Calculated properties

r2SCAN predicts that VMoTaO6 in #102 (remark: not the ground state; doubtful) has a volume of 11.0 Å³/atom.

PBEsol predicts that Ir3CuAl3 in #160 has a formation energy of -0.18 eV/atom.

r2SCAN predicts that NbMnNi2 in #139 has a bulk modulus of 175 GPa.

GFN1-xTB (tight binding) gives MoTi4N5 in #139 (remark: without LO-TO splitting) a highest zone-center phonon of 399 cm-1.

r2SCAN+D3(BJ) gives C22H12S2 in #4 ([010], [100] shear strain component = +3%) a shear stress of 0.200 GPa.

HSE06 predicts that Ta2Ni2GeSi in #26 has a density of states within about 0.4 eV of the Fermi level of 0.368 states/eV per atom.

HSE06 predicts that Nb3W2Mo4 in P-3m1 has a formation energy of -0.11 eV/atom.

HSE06 predicts that a sheet of MgCl2 (remark: without LO-TO splitting) has a highest zone-center phonon of 397 cm-1.

PBEsol predicts that Fe2Pt3Pd7 in C2/m (+5.4% shear strain between [010] and [100]) has a density of states within about 0.4 eV of the Fermi level of 1.040 states/eV per atom, a spin polarisation near the Fermi level of -22.25 %, a largest spin moment on one atom of 3.304 μB, an energy relative to the unstrained cell of 12.26 meV/atom and a shear stress of 5.085 GPa.

r2SCAN gives Mg2MnWO6 in #14 (ferromagnetic configuration) a volume of 10.6 Å³/atom.

MACE-MPA-0 (machine-learned potential) gives Pd5AuIn4 in #123 (under biaxial strain of +1% in the (100) plane) an energy relative to the unstrained cell of 0.269 meV/atom and a mean in-plane stress, positive in tension of 0.251 GPa.

MACE-MPA-0 (machine-learned potential) gives WMoIr2Co4 in #38 (under biaxial strain of -0.5% in the (001) plane) a volume of 12.7 Å³/atom.

LAK predicts that B5P2AsSb2 in #1 (P1 chemical order, 56% hetero-pairs) has a hole mass (harmonic mean over directions) of 0.266 m_e.

MS1 predicts that YMnCuSb2 in #119 (remark: not the ground state) has a density of states within about 0.2 eV of the Fermi level of 0.574 states/eV per atom, a spin polarisation near the Fermi level of -46.37 % and a largest spin moment on one atom of 3.673 μB.

HSE06 gives BaHfSb2O8 in #12 a computed smallest direct gap of 4.398 eV.

HSE06 predicts that CoPd2Zn in P4mm (remark: doubtful) has a formation energy of -0.33 eV/atom.